Simulation summary

r2SCAN+rVV10 run on AcRh (Pm-3m) finished: formation energy = -0.5 eV per atom
r2SCAN+rVV10 run on BiK3S3 (P2_13) finished: formation energy = -1.1 eV per atom